{"compound": "hexagonal lanthanum sesquioxide", "system": "Cu dopant on a La site (Cu_La), in the growth that favours it most, with chemical potentials relative to the elements of -0.62 eV for Cu and -7.53 eV for La", "method": "r²SCAN with HSE06 band edges", "remark": "not checked against measurements", "formation energy ΔE_f with the Fermi level at the center of the bandgap [eV]": 0.79}
{"compound": "Si(100)-(2×1), with one Cl on each dimer atom", "system": "Ti atom (in C4H12O4Ti; bonded to 4 O, and to Cl of the surface) of reacted Ti(OMe)4 (turned into C4H12ClO4Ti (with Cl from the slab, on Si)), coverage 0.85 per nm²", "method": "r²SCAN on r²SCAN+rVV10 geometries", "remark": "other products may be lower", "initial-state Bader charge of Ti (no core hole) [e]": 2.21}
{"compound": "the reaction SiHCl3* → SiHCl2* + Cl* on Si-terminated NbSi2(10-12) precovered with 5.2 I per nm²", "system": "1.53 nm² cell", "method": "harmonic transition-state theory on rev-vdW-DF2", "remark": "this method missed its lab check on clean surfaces' barriers", "log10(k_rev/s⁻¹) at 300 °C, per site at unit coverages": -6.2, "log10 γ (reaction probability per gas-phase collision with the surface, no blocking by the layer, 300 °C)": -13.8}
{"compound": "N on Si's site near the interface of pseudomorphic Si0.75Ge0.25 on Si(001)", "system": "3.1 Å into the Si0.75Ge0.25 from interface 1", "method": "DFT-r2SCAN", "remark": "one site in one model; the same calculation in HSE06 missed its lab check", "(0/-1) charge transition level above the VBM of Si₀.₇₅Ge₀.₂₅ [eV]": 0.38}
{"compound": "clean (001)-oriented monoclinic HfO₂ surface", "system": "N atom (bonded to 2 C and Hf, and to Hf of the surface; N-C 1.47 to 1.48 Å, N-Hf 2.52 Å, N-surface Hf 2.18 Å) of intact adsorbed HfCp(NMe2)3, coverage 0.95 per nm²", "method": "PBEsol ΔSCF on r²SCAN+rVV10 geometries", "remark": "not checked against measurements; the surface is metastable, as it has a lower form; partly dissociated, with a bond stretched by over 18%; a bond of the surface opens", "nitrogen 1s core-electron binding-energy shift relative to N bonded to 2 C and Hf in gaseous HfCp(NMe2)3, averaged over 3 such atoms [eV]": 0.65}
{"compound": "hydroxylated monoclinic ZrO2(-111), with 4.5 bridging OH per nm²", "system": "band of the O-H stretch of OH bonded to Hf and two Zr (one mode per cell) at the reacting site after the step O-HfCl3* + H2O → O-HfCl2(OH)* + HCl (earlier: HfCl4 binds at O-H and loses Cl as HCl), 1.3 nm² cell", "method": "DFT-PBEsol", "remark": "not checked against measurements; the product may have lower forms; rough, from few k-points", "IR intensity per cell summed over both in-plane directions [km/mol]": 10}
{"compound": "α-cristobalite SiO2(101) with 4.9 single silanols per nm²", "system": "band of the bend of CH bonded to two C and Hf (mixed with the Si-O stretch of OH bonded to Si; the 5th highest in wavenumber of 6 such; 5 modes per cell) at the reacting site after the step O-H* + HfCp2Cl2 → O-Hf(C5H5)2Cl* + HCl, 1.6 nm² cell", "method": "DFT-PBEsol", "remark": "not checked against measurements; the product may have lower forms", "per-cell infrared absorption intensity for light polarized normal to the surface [km/mol]": 13}
{"compound": "bare (111) surface of cubic bixbyite In₂O₃", "system": "Cl atom (in Cl3Zr; bonded to Zr, and to In of the surface; one of 2 alike) of reacted ZrCl4 (split into Cl3Zr (on In and O) and Cl (on In)), coverage 0.56 per nm²", "method": "r²SCAN ΔSCF on r²SCAN+rVV10 geometries", "remark": "not checked against measurements; other products may be lower", "chemical shift ΔE_b of the chlorine 2p3/2 binding energy relative to chlorine bonded to zirconium in ZrCl₄ vapour [eV]": -2.21, "ΔBE_initial(Cl 2p3/2) vs. Cl bonded to Zr in ZrCl₄(g) [eV]": -0.98, "final-state term of ΔBE(Cl 2p3/2) vs. gas-phase ZrCl₄ (reference Cl bonded to Zr) [eV]": -1.23}
{"compound": "BF/Rh(100)", "method": "rev-vdW-DF2", "shortest B-Rh distance (adsorbate B, surface Rh) [Å]": 2.21, "B–F bond length in the adsorbate [Å]": 1.34}
{"compound": "indium gallium oxide (amorphous, 1 In per 2 Ga)", "system": "O atom (bonded to 1 In and 2 Ga; 1.99 Å from the defect) at interstitial H (charge -1; as a hydroxyl; nearest metals Ga at 2.5 Å, Ga at 2.6 Å, In at 2.7 Å, In at 3.2 Å and Ga at 3.2 Å)", "method": "DFT-r2SCAN", "remark": "not checked against measurements; a learned potential made the glass; metals trap two of the electrons, and in HSE06 such forms are almost never as stable as charge +1; without the cell's charged background, about 0.2 eV higher per unit of positive charge; with the core hole its sign may differ", "O 1s binding energy shift without final-state effects, relative to the O average in the defect-free film [eV]": -0.45, "defect-induced initial-state shift in the O 1s binding energy of the same atom [eV]": 0.13}
{"compound": "gallium mononitride", "system": "Sc-F pair (Sc_Ga–Fᵢ), net spin 1 μB at charge 0 and 0 μB at charge -1", "method": "DFT-HSE06", "remark": "one charge is never the lowest (negative U); from an extrapolated curve; such values missed their lab check", "lattice relaxation energy in charge state 0, starting from the relaxed structure of charge state -1 [eV]": 1.07, "S (q = 0, from the q = -1 geometry)": 46}
{"compound": "4H-SiC(0001), with one H on each top Si atom, after replacing 6.1 H per nm² by Cl", "system": "0.98 nm² cell", "method": "RPBE//r²SCAN+rVV10", "remark": "on the hexagonally stacked one of this polytype's two terraces; r2SCAN+rVV10 missed its lab check on level shifts", "change in the vacuum level from the unmodified surface, with potentials aligned deep in the slab [eV]": 0.59}
{"compound": "Si→Co substitution at the coincident-site-lattice interface of C54 TiSi₂(001) and TiN(111) with Ti termination", "system": "one solute atom per 1.38 nm², matched at 7:19 surface cells, rotated by 4.2°, TiN strained by -3.1% and -3.6%, with a the shortest axis and c the longest", "method": "DFT-r2SCAN", "remark": "this method missed its lab check; an idealized interface, with no sites tried inside the TiN; may depend strongly on the coverage; the host has moments that may be an artifact; the interface was relaxed in a higher electronic state; the conductor would break within itself first", "Rice-Wang change in work of separation per solute atom, solute on the TiN fracture surface (negative if embrittling) [eV]": 1.46, "change in Griffith work of interfacial separation due to the solute, per unit area, solute on the TiN free surface after cleavage [J/m²]": 0.17}
{"compound": "bare Co(0001)", "system": "surface Co atom (bonded to H and 9 Co, and to Si of the adsorbate; 0.1 Å above the adsorbate-free surface's top heavy atom; one of 6 alike) beside intact adsorbed trisilylamine, coverage 1.19 per nm²", "method": "RPBE ΔSCF on r²SCAN+rVV10 geometries", "remark": "its lab check passed, but had no case like this; at best metastable, as a reacted form is lower; about the mean of a spin-split line", "Co 2p3/2 CLS relative to the substrate component [eV]": 0.03}
{"compound": "wurtzite GaN with Zn on 16.7% of the cation sites and Ge on 16.7% of the cation sites", "system": "stress-free, one quasi-random Ga32Zn8Ge8N48 cell, uniform polarization reversal through the layered hexagonal structure", "method": "HSE06 on r²SCAN+rVV10 geometries", "remark": "not checked against measurements", "polarization switching barrier [meV per formula unit]": 463.3}
{"compound": "the reaction CH3CHCC* → CH3CCC* + H* on Co/Si-terminated CoSi2(110)", "method": "harmonic transition-state theory on r²SCAN+rVV10//rev-vdW-DF2", "remark": "the same calculation in rev-vdW-DF2 missed its lab check on barriers", "log10 of the forward rate constant in s⁻¹ at 200 °C": 8.3, "log10 of the forward rate constant in s⁻¹ at 300 °C": 9.2, "log10 of the forward rate constant in s⁻¹ at 400 °C": 9.8, "log10(k_rev/s⁻¹) at 300 °C, per site at unit coverages": 5.7}